Calculated properties

We ran ωB97M-V//r²SCAN+rVV10 on the reaction GaH* + F* + H2(g) → GaH2* + HF(g) at a top Ga atom (originally bonded to 3 F and 2 O) on (010) surface of fluorinated β-Ga₂O₃, 11.6 F atoms/nm² (cell area 1.37 nm²) (remark: not checked against measurements; a state may be metastable; the surface is metastable, as it has a lower form) and found that its ligand-uptake reaction energy is 1.55 eV. We ran r²SCAN+rVV10 on the reaction Mg* + CO(g) → Mg(CO)* at a top Mg atom (originally bonded to 5 Cl) on MgCl₂(101̄4) surface (cell area 1.56 nm²) (remark: not checked against measurements) and found that its ligand-uptake reaction energy is -0.44 eV. We ran RPBE//r²SCAN+rVV10 on the reaction Zr* + NH3(g) → Zr(NH3)* at a top Zr atom (originally bonded to 6 F) on (1̄11) surface of β-ZrF₄ (cell area 1.80 nm²) (remark: not checked against measurements; a state may be metastable) and found that its ligand-uptake reaction energy is -0.60 eV. We ran HSE06-D3(BJ)//r²SCAN+rVV10 on the reaction Zr(C2H5)* + F* + Zn(C2H5)2(g) → Zr(C2H5)2* + ZnF(C2H5)(g) at the added Zr atom (originally bonded to 6 F) on (100) surface of β-ZrF₄ with one ZrF₄ unit added (cell area 1.54 nm²) (remark: not checked against measurements) and found that its ligand-uptake reaction energy is 0.99 eV. We ran ωB97M-V//r²SCAN+rVV10 on the reaction Sc* + F* + Al(CH3)3(g) → Sc(CH3)* + AlF(CH3)2(g) at a top Sc atom (originally bonded to 6 F) on ScF₃(100) (6-fold coordinated site) (cell area 1.62 nm²) (remark: not checked against measurements) and found that its ligand-uptake reaction energy is 0.49 eV. We ran ωB97M-V//r²SCAN+rVV10 on the reaction Al(py)* + pyridine(g) → Al(py)2* (py = pyridine) at a top Al atom (originally bonded to 5 F) on α-AlF3(01-12) at its fivefold site (1.92 nm² cell) (remark: not checked against measurements; a state may be metastable) and found that its ligand-uptake reaction energy is 0.75 eV. We ran HSE06-D3(BJ)//r²SCAN+rVV10 on the reaction Zr* + F* + SiH4(g) → ZrH* + SiH3F(g) at a top Zr atom (originally bonded to already come out onto the surface, 6.4 Å from its site, and has 6 F) on fluorinated monoclinic ZrO2(-111), with 18.0 F per nm² (in a rebuilt form of the surface, 1.33 nm² cell) (remark: not checked against measurements; includes a rearrangement of the surface; the surface has many rebuilt forms, and lower ones may exist; the surface is metastable, as it has a lower form) and found that its ligand-uptake reaction energy is 1.05 eV. When the reaction IrCl2* + CO(g) → IrCl2(CO)* at the added Ir atom (originally bonded to 3 Ir) on Ir(111) surface with an adatom (cell area 1.59 nm²) is calculated with RPBE//r²SCAN+rVV10 (remark: not checked against measurements; a state may be metastable), the ligand-uptake reaction energy is -1.89 eV. We ran HSE06-D3(BJ)//r²SCAN+rVV10 on the reaction ZnCl2* + DME(g) → ZnCl2(DME)* (DME = 1,2-dimethoxyethane) at a top Zn atom (originally bonded to 3 O) on bare wurtzite ZnO(10-10) (1.34 nm² cell) (remark: not checked against measurements; a state may be metastable) and found that its ligand-uptake reaction energy is -1.23 eV. When the reaction Sn* + F* + CH3OH(g) → Sn(OCH3)* + HF(g) at a top Sn atom (originally bonded to 6 F) on SnF4(001) (1.65 nm² cell) is calculated with RPBE//r²SCAN+rVV10 (remark: not checked against measurements), the ligand-uptake reaction energy is 0.27 eV. We ran HSE06-D3(BJ)//r²SCAN+rVV10 on the reaction Zr(NMe2)* + F* + Ga(NMe2)3(g) → Zr(NMe2)2* + GaF(NMe2)2(g) at a top Zr atom (originally bonded to already come out onto the surface, 6.4 Å from its site, and has 6 F) on fluorinated m-ZrO₂(1̄11) with 18.0 F/nm² (after surface restructuring, in a cell of 1.33 nm²) (remark: not checked against measurements; includes a rearrangement of the surface; the surface has many rebuilt forms, and lower ones may exist; the surface is metastable, as it has a lower form) and found that its ligand-uptake reaction energy is 0.19 eV. When the reaction In(CH3)* + F* + CH4(g) → In(CH3)2* + HF(g) at a top In atom (originally bonded to 6 F) on InF₃(011̄2) surface (cell area 1.17 nm²) is calculated with rev-vdW-DF2//r²SCAN+rVV10 (remark: not checked against measurements; a state may be metastable), the ligand-uptake reaction energy is 1.62 eV. When the reaction Al* + F* + SiBr4(g) → AlBr* + SiFBr3(g) at a top Al atom (originally bonded to 2 O and 2 F) on amorphous Al₂O₃ (7.2 F nm⁻²) (cell area 1.11 nm²) is calculated with HSE06-D3(BJ)//r²SCAN+rVV10 (remark: not checked against measurements; one patch of a glass that a learned potential made; the surface is metastable, as it has a lower form), the ligand-uptake reaction energy is -0.31 eV. We ran ωB97M-V//r²SCAN+rVV10 on the reaction Co(py)* + pyridine(g) → Co(py)2* (py = pyridine) at a top Co atom (originally bonded to 5 Cl) on CoCl₂(101̄4) surface (cell area 1.49 nm²) (remark: not checked against measurements) and found that its ligand-uptake reaction energy is -0.37 eV. We ran ωB97M-V//r²SCAN+rVV10 on the reaction AlCl2* + F* + HCl(g) → AlCl3* + HF(g) at a top Al atom (originally bonded to 4 F and 2 O) on glassy AlOF (after surface restructuring, in a cell of 1.39 nm²) (remark: not checked against measurements; a state may be metastable; one site of one small amorphous model) and found that its ligand-uptake reaction energy is 0.75 eV. When the reaction Y(C2H5)* + F* + C2H6(g) → Y(C2H5)2* + HF(g) at a top Y atom (originally bonded to 8 F) on YF₃(010) surface (cell area 1.66 nm²) is calculated with r²SCAN+rVV10 (remark: not checked against measurements), the ligand-uptake reaction energy is 3.04 eV.